trigonal Pb2CdSe3 in P-3m1, #164 | PBEsol0 | calculated bandgap: 1.32 eV
Sn2Pb2S3Se in Pmmm | r2SCAN meta-GGA | calculated bandgap: 0.00 eV